Calculated properties

## tetragonal MnNbO<sub>4</sub> (space group I4<sub>1</sub>md)
r2SCAN+U results
computed smallest direct gap: 1.41 eV

## orthorhombic Ge<sub>5</sub>Se<sub>4</sub>S (space group Pnma)
HSE06+D3 results
computed smallest direct gap: 1.47 eV
crystal density: 5.14 g/cm^3